First-principles data

compound, case, functional, remark, net Rh GPC at 100 °C [atoms/nm²], net Rh GPC at 400 °C [atoms/nm²]
CpRh(η4-C4H6)/CH3CH(CH3)OH thermal ALD process for Rh on Rh(111), "doses: 10 Pa for 2 s then 100 Pa for 10 s, with 5 s purges", a mean-field microkinetic model on optB88-vdW//rev-vdW-DF2 (worse than guessing on published processes), "this model missed its lab check; the precursor already loosens a ligand as it lands; the model has no sink for the precursor's carbon, so any that stays limits growth; no growth of Rh, with solid C favoured; that may be false, as this functional puts deposition too far uphill; not yet steady", 0.010, 0.011